Computed values

Task: estimate the harmonic transition-state theory on optB88-vdW//rev-vdW-DF2 result for the reaction Ru(hfac)2(CO)2* → Ru(hfac)2(CO)* + CO* on Ru(0001) precovered with 13.2 Al per nm² (1.59 nm² cell, hfac: hexafluoroacetylacetonate) (remark: the same calculation in rev-vdW-DF2 missed its lab check on clean surfaces' barriers; the surface itself rearranges; the search may have missed a lower arrangement of the layer; may be too fast, as any rise to the separated fragments isn't counted).
Answer: log10 of the reactive uptake coefficient per gas-surface collision at T = 300 °C 0.0

Q: What does harmonic transition-state theory on r²SCAN+rVV10//rev-vdW-DF2 give for the reaction N2O* → N2* + O* on Mo(110) precovered with 10.7 CO per nm² (1.12 nm² cell) (remark: the same calculation in rev-vdW-DF2 missed its lab check on clean surfaces' barriers; the layer rearranges into a higher form than its reference, and a lower one may exist; any barrier to entering the layer is left out)?
A: The log10 γ (reaction probability per gas-phase collision with the surface, no blocking by the layer, 300 °C) is 0.0.

Q: What does harmonic transition-state theory on optB88-vdW//rev-vdW-DF2 give for the reaction Co(iPr-amd)2* → Co(CH3CH(CH3)NC(CH3)NC(CH3)CH3)(iPr-amd)* + H* on Co/Si-terminated CoSi(100) precovered with 0.6 iPr-amd per nm² (1.56 nm² cell, iPr-amd: N,N'-diisopropylacetamidinate) (remark: the same calculation in rev-vdW-DF2 missed its lab check on clean surfaces' barriers; DFT didn't follow the whole path; may be too fast, as any rise to the separated fragments isn't counted)?
A: The log10 γ (reaction probability per gas-phase collision with the surface, no blocking by the layer, 300 °C) is 0.0.

Task: estimate the harmonic transition-state theory on r²SCAN+rVV10//rev-vdW-DF2 result for the elementary step Ta(CH3)3Cl2* → Ta(CH2)(CH3)2Cl2* + H* on the Si termination of TaSi2(10-12) at 17.7 nm⁻² Ta precoverage (1.53 nm² surface supercell) (remark: the same calculation in rev-vdW-DF2 missed its lab check on clean surfaces' barriers; the layer has a lower arrangement that the search missed; may be too fast, as any rise to the separated fragments isn't counted).
Answer: log10 of the reactive uptake coefficient per gas-surface collision at T = 300 °C 0.0

Q: What does harmonic transition-state theory on rev-vdW-DF2 give for the reaction Mo((CH3)3CN)2(N(CH3)2)2* → Mo((CH3)3CN)(N(CH3)2)2* + (CH3)3CN* on Si-terminated tetragonal MoSi2(112) precovered with 19.4 Mo per nm² (1.65 nm² surface supercell) (remark: this method missed its lab check on clean surfaces' barriers; only an estimate, as no saddle converged; may be too fast, as any rise to the separated fragments isn't counted)?
A: The log10 of the reactive uptake coefficient per gas-surface collision at T = 300 °C is 0.0.

Q: What does harmonic transition-state theory on rev-vdW-DF2 give for the reaction Rh(CH2CHCH2)(CO)2* → Rh(CH2CHCH)(CO)2* + H* on Si-terminated MnP-type RhSi(011) (axes b < a < c) precovered with 3.8 CH2CHCH2 per nm² (1.58 nm² surface supercell) (remark: this method missed its lab check on clean surfaces' barriers; the layer has a lower arrangement that the search missed; the barrier may be far too high, as the path may not begin at the reactant's lowest pose; the barrier may be too low, as DFT didn't follow the whole path; any barrier to entering the layer is left out; may be too fast, as any rise to the separated fragments isn't counted)?
A: The log10 γ (reaction probability per gas-phase collision with the surface, no blocking by the layer, 300 °C) is -2.5.

Task: estimate the harmonic transition-state theory on optB88-vdW//rev-vdW-DF2 result for the reaction Ir(MeCp)(cod)* → Ir(cod)* + (MeCp)* on Ir(211) precovered with 7.7 O per nm² (1.82 nm² cell, cod: 1,5-cyclooctadiene) (remark: the same calculation in rev-vdW-DF2 missed its lab check on clean surfaces' barriers; may be too fast, as any rise to the separated fragments isn't counted).
Answer: log10 γ (reaction probability per gas-phase collision with the surface, no blocking by the layer, 300 °C) 0.0

Task: estimate the harmonic transition-state theory on RPBE//rev-vdW-DF2 result for the reaction TiCpCl3* → Ti(cyclo[CCHCHCHCH])Cl3* + H* on Al-terminated γ-TiAl(110) precovered with 7.3 Cl per nm² (1.37 nm² surface supercell) (remark: the surface itself rearranges; counts from the reactant's rearranged layer; the top may be too high, as its layer is in a higher form than the reactant's; the search may have missed a lower arrangement of the layer; may include a further rebuilding of the surface; the layer is metastable; any barrier to entering the layer is left out; may be too fast, as any rise to the separated fragments isn't counted).
Answer: log10 γ (reaction probability per gas-phase collision with the surface, no blocking by the layer, 300 °C) -26.1